DFT results

compound  space group  system  theory  remark  energy of the lowest unoccupied surface state below the CBM [eV]  isotropic surface stress f (tensile positive) [N/m]
monoclinic BiGaIn<sub>2</sub>S<sub>6</sub>  No. 11  (001) facet, terminated by S over S and Bi  r2SCAN+rVV10  -  0.34  0.9
orthorhombic InO<sub>3</sub>Sc  No. 62  (121) facet, terminated by O over 3 O  r2SCAN meta-GGA  -  0.64  2.3
hexagonal GaLa<sub>3</sub>MnS<sub>7</sub>  No. 173  (10-10) facet, terminated by half a plane of Mn over S  r2SCAN meta-GGA  -  0.14  0.1
orthorhombic yttrium orthoborate  No. 63  (110) facet, terminated by O over B and Y<sub>2</sub>BO<sub>5</sub>  r2SCAN meta-GGA  -  0.28  0.6
kotoite-type manganese orthoborate  -  (001) facet, terminated by Mn over 2 O  r2SCAN+U  -  0.45  -0.1
rhombohedral O<sub>12</sub>TeY<sub>6</sub>  No. 148  (11-20) facet, terminated by Y over O  r2SCAN meta-GGA  -  0.34  0.9
double perovskite Ba<sub>2</sub>NbO<sub>6</sub>Sc  -  (111) facet, terminated by half a plane of Sc over BaO<sub>3</sub>  r2SCAN meta-GGA  -  0.80  -1.0
BaSm2PtO5  P4/mbm  (101) surface, terminated by Sm over 2 O  r2SCAN meta-GGA  4f levels left out  1.65  1.3
hexagonal LiPSr  No. 194  (0001) facet, terminated by half a plane of Sr over LiP  r2SCAN meta-GGA  The ionisation energy lies outside the usual range, so it may be wrong  1.26  -0.3
orthorhombic BaCu<sub>2</sub>S<sub>2</sub>  -  (001) facet, terminated by CuS over Cu  r2SCAN meta-GGA  -  0.23  0.8
monoclinic MgNa<sub>2</sub>O<sub>8</sub>P<sub>2</sub>Sr  No. 15  (001) facet, terminated by half a plane of Sr over O  r2SCAN meta-GGA  -  1.11  0.9
triclinic AgAuF<sub>5</sub>  No. 2  (01-1) facet, terminated by F over F and AgAuF  r2SCAN meta-GGA  -  0.38  0.5
Ga2SeS2  I41md  (110) surface, ending in Ga over half a plane of S and Se  r2SCAN+rVV10  -  0.12  -0.2
rock-salt manganous oxide  -  (100) facet, terminated by MnO over MnO  r2SCAN+U  -  0.16  3.5
1:2 ordered perovskite barium zinc tantalum oxide  -  (0001) facet, terminated by half a plane of Zn over Ba  r2SCAN meta-GGA  -  0.61  -1.3
clinopyroxene Ge<sub>2</sub>MnNaO<sub>6</sub>  -  (110) facet, terminated by O over MnO  r2SCAN+U  -  0.29  1.1
tetragonal BeSb<sub>2</sub>Si  No. 122  (101) facet, terminated by half a plane of Sb over Be  r2SCAN+rVV10  -  0.26  2.4
orthorhombic O<sub>7</sub>STe<sub>2</sub>  No. 31  (110) facet, terminated by O over 2 O  r2SCAN+rVV10  -  0.22  0.3
CdSiAsP  I212121  (001) surface, ending in half a plane of As over CdSi  r2SCAN meta-GGA  -  0.43  1.4
Sm2SCl4  C2/c  (110) surface, terminated by Cl over SmCl2  r2SCAN meta-GGA  4f levels left out  0.12  0.4
ScAsS3  Pnma  (101) surface, ending in As over S and S  r2SCAN+rVV10  -  0.39  0.1
Ca4P2O  I4/mmm  (103) surface, ending in half a plane of Ca over P  r2SCAN meta-GGA  -  0.57  0.0
monoclinic GeMgO<sub>8</sub>P<sub>2</sub>  No. 12  (001) facet, terminated by half a plane of Ge over O  r2SCAN meta-GGA  -  1.40  -1.9
monoclinic La<sub>2</sub>MgO<sub>6</sub>Pt  No. 14  (010) facet, terminated by 2 O over La  r2SCAN meta-GGA  -  1.72  0.5
monoclinic Na<sub>2</sub>O<sub>2</sub>·8H<sub>2</sub>O  No. 15  (10-1) facet, terminated by 2 H over H  r2SCAN+rVV10  -  0.28  0.2
monoclinic Ag<sub>2</sub>F<sub>14</sub>ZnZr<sub>2</sub>  No. 12  (100) facet, terminated by F (out of AgF<sub>3</sub>) over AgF<sub>2</sub> (out of AgF<sub>3</sub>) and Zr  r2SCAN meta-GGA  -  0.34  0.0
monoclinic C<sub>6</sub>H<sub>8</sub>MnO<sub>4</sub>  No. 15  (31-1) facet, terminated by H (out of HCO) over O (out of H<sub>2</sub>O), H, H (out of HC), C (out of HC), 2 H (out of H<sub>2</sub>O), C, H, CO (out of HCO) and MnHC<sub>2</sub>  r2SCAN+rVV10  -  0.12  0.7
tetragonal Al<sub>2</sub>PSb  No. 122  (101) facet, terminated by half a plane of Al over Sb  r2SCAN+rVV10  -  0.46  1.6
tetragonal Au<sub>2</sub>BaSe<sub>2</sub>  No. 141  (001) facet, terminated by half a plane of Au over Se  r2SCAN+rVV10  -  0.56  0.2
hexagonal lanthanum(III) fluoride  No. 194  (0001) facet, terminated by F over LaF  r2SCAN meta-GGA  -  0.16  1.9
monoclinic IrO<sub>6</sub>PtSr<sub>2</sub>  No. 12  (110) facet, terminated by half a plane of Pt over O  r2SCAN meta-GGA  -  0.22  -0.1
triclinic copper divanadate  No. 2  (001) facet, terminated by half a plane of Cu over O, 2 O and V  r2SCAN meta-GGA  -  0.43  -0.9